First-principles data

Within DFT-r2SCAN, an O atom (bonded to 1 In and 2 Ga; 2.67 Å from the defect) at an O vacancy holding one H (charge +1; as H on metal; the missing O was bonded to 1 In, 1 Ga and 1 Zn; nearest metals Zn at 2.0 Å, Ga at 2.0 Å, In at 2.5 Å, Ga at 2.7 Å and Ga at 3.1 Å) in amorphous InGaZnO4 (remark: not checked against measurements; a learned potential made the glass; without the cell's charged background, about 0.2 eV higher per unit of positive charge; with the core hole its sign may differ) is found to have an O 1s binding energy shift without final-state effects, relative to the O average in the defect-free film of 0.01 eV and an O 1s binding energy shift in the initial-state approximation, relative to the same atom without the defect of 0.21 eV.

An O atom (bonded to 1 In, 1 Ga and 2 Zn; 3.17 Å from the defect) at interstitial H (charge +1; as a hydroxyl; nearest metals Ga at 2.5 Å, Zn at 2.6 Å, In at 2.7 Å, Zn at 2.8 Å and In at 3.0 Å) in amorphous In-Ga-Zn-O (In:Ga:Zn = 2:1:1) was studied in DFT-r2SCAN (remark: not checked against measurements; a learned potential made the glass; includes a lasting rearrangement of the glass; without the cell's charged background, about 0.2 eV higher per unit of positive charge; with the core hole its sign may differ), where its O 1s binding energy shift without final-state effects, relative to the O average in the defect-free film equals 0.42 eV and its O 1s binding energy shift in the initial-state approximation, relative to the same atom without the defect equals 0.28 eV.

An O atom (bonded to 1 In, 1 Ga and 2 Zn; 2.75 Å from the defect) at interstitial H (charge -1; as a hydroxyl; nearest metals Zn at 2.4 Å, Zn at 2.5 Å, Zn at 2.8 Å, In at 2.9 Å and Ga at 2.9 Å) in amorphous In-Ga-Zn-O (In:Ga:Zn = 1:3:2) was studied in DFT-r2SCAN (remark: not checked against measurements; a learned potential made the glass; metals trap two of the electrons, and in HSE06 such forms are almost never as stable as charge +1; without the cell's charged background, about 0.2 eV higher per unit of positive charge; with the core hole its sign may differ), where its O 1s binding energy shift without final-state effects, relative to the O average in the defect-free film equals -0.10 eV and its O 1s binding energy shift in the initial-state approximation, relative to the same atom without the defect equals 0.09 eV.

An O atom (bonded to 2 In and 1 Ga; 2.85 Å from the defect) at an O vacancy holding one H (charge +1; as H on metal; the missing O was bonded to 4 In; nearest metals In at 2.0 Å, In at 2.1 Å, In at 2.2 Å, In at 2.8 Å and In at 3.7 Å) in amorphous In-Ga-Zn oxide (In:Ga:Zn = 4:1:1) was studied in DFT-r2SCAN (remark: not checked against measurements; a learned potential made the glass; without the cell's charged background, about 0.2 eV higher per unit of positive charge; with the core hole its sign may differ), where its O 1s binding energy shift without final-state effects, relative to the O average in the defect-free film equals 0.18 eV and its O 1s binding energy shift in the initial-state approximation, relative to the same atom without the defect equals 0.41 eV.

Within DFT-r2SCAN, an O atom (bonded to 1 In and 3 Zn; 3.62 Å from the defect) at an O vacancy (charge 0; the missing O was bonded to 1 Ga and 3 Zn; nearest metals Zn at 1.5 Å, Ga at 1.6 Å, Zn at 2.2 Å, Zn at 2.6 Å and Zn at 2.8 Å) in amorphous In-Ga-Zn-O (In:Ga:Zn = 1:1:4) (remark: not checked against measurements; a learned potential made the glass; includes a lasting rearrangement of the glass; with the core hole its sign may differ) is found to have an O 1s binding energy shift without final-state effects, relative to the O average in the defect-free film of -0.12 eV and an O 1s binding energy shift in the initial-state approximation, relative to the same atom without the defect of 0.20 eV.

An O atom (bonded to 1 In, 1 Ga and 1 Zn; 3.27 Å from the defect) at interstitial H (charge -1; as a hydroxyl; nearest metals Zn at 2.3 Å, In at 2.5 Å, In at 2.8 Å, Zn at 2.8 Å and Ga at 3.1 Å) in amorphous In-Ga-Zn oxide (In:Ga:Zn = 1:1:2) was studied in DFT-r2SCAN (remark: not checked against measurements; a learned potential made the glass; it may ionize in a larger cell; metals trap two of the electrons, and in HSE06 such forms are almost never as stable as charge +1; includes a lasting rearrangement of the glass; without the cell's charged background, about 0.2 eV higher per unit of positive charge; with the core hole its sign may differ), where its O 1s binding energy shift without final-state effects, relative to the O average in the defect-free film equals -0.38 eV and its O 1s binding energy shift in the initial-state approximation, relative to the same atom without the defect equals -0.18 eV.

Within DFT-r2SCAN, an O atom (bonded to 2 In and 1 Ga; 3.18 Å from the defect) at interstitial H (charge -1; as H on metal; nearest metals Ga at 1.7 Å, In at 2.1 Å, In at 2.4 Å, Zn at 2.8 Å and In at 3.0 Å) in amorphous In-Ga-Zn-O (In:Ga:Zn = 1:2:1) (remark: not checked against measurements; a learned potential made the glass; usually not the lowest form at this charge; includes a lasting rearrangement of the glass; without the cell's charged background, about 0.2 eV higher per unit of positive charge; with the core hole its sign may differ) is found to have an O 1s binding energy shift without final-state effects, relative to the O average in the defect-free film of -0.26 eV and an O 1s binding energy shift in the initial-state approximation, relative to the same atom without the defect of -0.05 eV.

Within DFT-r2SCAN, an O atom (bonded to 4 In; 3.31 Å from the defect) at interstitial H (charge -1; as H on metal; nearest metals Zn at 1.6 Å, In at 2.3 Å, In at 2.5 Å, Zn at 2.8 Å and In at 3.1 Å) in amorphous In-Zn oxide (In:Zn = 1:2) (remark: not checked against measurements; a learned potential made the glass; the structure isn't a minimum in HSE06; usually not the lowest form at this charge; includes a lasting rearrangement of the glass; without the cell's charged background, about 0.2 eV higher per unit of positive charge; with the core hole its sign may differ) is found to have an O 1s binding energy shift without final-state effects, relative to the O average in the defect-free film of -0.24 eV and an O 1s binding energy shift in the initial-state approximation, relative to the same atom without the defect of 0.20 eV.

Within DFT-r2SCAN, an O atom (bonded to 1 Ga and 2 Zn; 3.69 Å from the defect) at interstitial H (charge -1; as a hydroxyl; nearest metals Zn at 2.4 Å, Zn at 2.4 Å, Zn at 2.6 Å, Zn at 2.7 Å and In at 2.7 Å) in amorphous In-Ga-Zn-O (In:Ga:Zn = 1:3:6) (remark: not checked against measurements; a learned potential made the glass; it may ionize in a larger cell; metals trap two of the electrons, and in HSE06 such forms are almost never as stable as charge +1; without the cell's charged background, about 0.2 eV higher per unit of positive charge; with the core hole its sign may differ) is found to have an O 1s binding energy shift without final-state effects, relative to the O average in the defect-free film of -0.42 eV and an O 1s binding energy shift in the initial-state approximation, relative to the same atom without the defect of 0.00 eV.

Within DFT-r2SCAN, an O atom (bonded to 2 In, 1 Ga and 1 Zn; 3.04 Å from the defect) at an O vacancy holding one H (charge +1; as H on metal; the missing O was bonded to 3 In; nearest metals In at 2.0 Å, In at 2.5 Å, Zn at 2.8 Å, In at 2.9 Å and In at 3.3 Å) in amorphous In-Ga-Zn-O (In:Ga:Zn = 4:2:3) (remark: not checked against measurements; a learned potential made the glass; without the cell's charged background, about 0.2 eV higher per unit of positive charge; with the core hole its sign may differ) is found to have an O 1s binding energy shift without final-state effects, relative to the O average in the defect-free film of 0.28 eV and an O 1s binding energy shift in the initial-state approximation, relative to the same atom without the defect of 0.00 eV.

An O atom (bonded to 4 In; 3.25 Å from the defect) at an O vacancy holding two H (charge 0; as two H on metals; the missing O was bonded to 2 In, 1 Ga and 1 Zn; nearest metals Ga at 2.2 Å, Zn at 2.2 Å, In at 2.2 Å, In at 2.3 Å and In at 3.6 Å) in amorphous In-Ga-Zn-O (In:Ga:Zn = 10:1:1) was studied in DFT-r2SCAN (remark: not checked against measurements; a learned potential made the glass; with the core hole its sign may differ), where its O 1s binding energy shift without final-state effects, relative to the O average in the defect-free film equals 0.46 eV and its O 1s binding energy shift in the initial-state approximation, relative to the same atom without the defect equals 0.02 eV.

Within DFT-r2SCAN, an O atom (neighbours Zn at 1.90 Å (which has 4 O), In at 2.15 Å (5 O), In at 2.17 Å (6 O), In at 2.35 Å (6 O)) in amorphous In-Ga-Zn-O (In:Ga:Zn = 3:1:2) (defect-free, melt-quenched sample 3) (remark: not checked against measurements; a learned potential made the glass) is found to have an O 1s binding energy shift without final-state effects, relative to the O average in the defect-free film of 0.65 eV.

Within DFT-r2SCAN, an O atom (bonded to 3 Ga; 2.67 Å from the defect) at an O vacancy holding two H (charge +2; as one H on metal and a hydroxyl; the missing O was bonded to 3 Ga; nearest metals Ga at 1.8 Å, Ga at 1.9 Å, Ga at 2.2 Å, Ga at 2.8 Å and Ga at 2.9 Å) in amorphous Ga2O3 (remark: not checked against measurements; a learned potential made the glass; without the cell's charged background, about 0.2 eV higher per unit of positive charge; with the core hole its sign may differ) is found to have an O 1s binding energy shift without final-state effects, relative to the O average in the defect-free film of -0.16 eV and an O 1s binding energy shift in the initial-state approximation, relative to the same atom without the defect of 0.12 eV.

An O atom (bonded to 2 In and 3 Zn; to 2 In and 2 Zn without the defect; 3.79 Å from the defect) at interstitial H (charge -1; as a hydroxyl; nearest metals Zn at 2.2 Å, Zn at 2.3 Å, In at 2.5 Å, In at 2.6 Å and In at 2.6 Å) in amorphous In-Zn oxide (In:Zn = 1:3) was studied in DFT-r2SCAN (remark: not checked against measurements; a learned potential made the glass; it may ionize in a larger cell; metals trap two of the electrons, and in HSE06 such forms are almost never as stable as charge +1; includes a lasting rearrangement of the glass; without the cell's charged background, about 0.2 eV higher per unit of positive charge; with the core hole its sign may differ), where its O 1s binding energy shift without final-state effects, relative to the O average in the defect-free film equals 0.27 eV and its O 1s binding energy shift in the initial-state approximation, relative to the same atom without the defect equals -0.13 eV.